First-principles data

hexagonal NbNi6Al (space group P-6m2)
functional: DFT (PBEsol)
atomic volume: 11.4 Å^3/atom

monoclinic GaAl2InPAs3 (space group Pm)
functional: AM05
enthalpy of mixing ΔH_mix from the Pmm2 end members GaAl3PAs3 and GaIn3PAs3: 5.812 meV/atom

monoclinic BiSAt (space group P21/m)
functional: HSE06+D3(BJ)
formation energy per atom: -0.55 eV atom⁻¹

hexagonal Zr2N2Se (space group P63/mmc), (0001) in-plane biaxial strain of +1%
functional: HSE06 hybrid DFT
atomic volume: 15.3 Å^3/atom

cubic Cs2RbAsF6 (space group Fm-3m), under uniaxial strain of +0.8% in the [110] direction
functional: mBEEF
E_strain: 0.096 meV/atom
σ_uniaxial (tensile > 0): 0.231 GPa

tetragonal SrZrN2 (space group P4/nmm)
functional: ωB97X
calculated energy band gap: 7.01 eV

orthorhombic K2Na2Mg3ZnP4 (space group Fmm2)
functional: mBEEF
enthalpy of mixing ΔH_mix from the P4mm end members KNaMg2P2 and KNaZn2P2: 0.075 meV/atom

tetragonal AgCuIn2S4 (space group I-4)
functional: r2SCAN+rVV10+SOC
atomic volume: 22.5 Å^3/atom

monoclinic Cs6Au2IBr3 (space group C2)
functional: PET-OMat-S (machine-learned potential)
atomic volume: 52.6 Å^3/atom

orthorhombic GaAlAsSb (space group Pmc21), (100) in-plane biaxial strain of +1%
functional: SCAN0
calculated direct band gap: 1.593 eV
E_strain: 1.910 meV/atom
mean in-plane normal stress in the tension-positive convention: 1.443 GPa

rhombohedral Cd2Ga2O5 (space group R3m)
functional: DD-r2SCANH
calculated direct band gap: 1.913 eV

orthorhombic Pd5Al3 (space group Cmmm)
functional: MS1
remark: doubtful: it includes the strain energy of another functional's geometry
formation energy per atom: -0.90 eV atom⁻¹

Cs2K3LiF6 (space group C2)
functional: HSE06 hybrid DFT
calculated direct band gap: 7.279 eV

rhombohedral SrCdAsI (space group R-3m), (0001) in-plane biaxial strain of +2%
functional: r2SCAN+D3(BJ)
E_strain: 5.657 meV/atom
mean in-plane normal stress in the tension-positive convention: 1.363 GPa

tetragonal SrVNO2 (space group P4mm)
functional: PET-OMAD-S (machine-learned potential)
mean κ_lat (T = 300 K): 8.486 W/mK
κ_L perpendicular to c at 300 K: 9.789 W/mK
lattice thermal conductivity parallel to c (300 K): 5.878 W/mK
direction-averaged lattice contribution to the thermal conductivity at 300 K with every element isotopically pure: 8.506 W/mK

tetragonal Al3BN2P2 (space group P-4m2), (001) in-plane biaxial strain of +0.8%
functional: HISS
calculated direct band gap: 1.643 eV
E_strain: 1.292 meV/atom
mean in-plane normal stress in the tension-positive convention: 2.015 GPa